DFT results

crystal  symmetry  case  theory  heat of solution of titanium on the cobalt sublattice [eV]  enthalpy of solution of Ti substituting for Co at the solubility limit [eV]  change in supercell volume on replacing one cobalt atom with titanium [Å3]
CoNi3Si8  Pm-3m  isolated Ti impurity  r2SCAN  1.27  2.91  18.1